formula	case	functional	average distance between Ta and the ligand's coordinating O [Å]	mean Ta–OH bond distance [Å]	⟨r(Ta–OH2)⟩ [Å]	number of hydrogen bonds accepted from the solute by outer-shell water molecules	number of hydrogen bonds accepted from outer-sphere water molecules
[Ta(H3SiO4)2(OH)3(H2O)] dissolved in water	octahedral, singlet, ligand bound by 2 O, protonated at O ×6; ligand, in any protonation state: silicate	B3LYP-D4/C-PCM with 12 explicit outer waters	1.966	1.965	2.294	7	7
aqueous [Ta(O2)2(OH)2(H2O)]⁻ ion	pentagonal bipyramidal, singlet, ligand bound by 4 O; ligand, in any protonation state: peroxide	B3LYP-D4/C-PCM with 12 explicit outer waters	2.015	1.975	2.229	4	7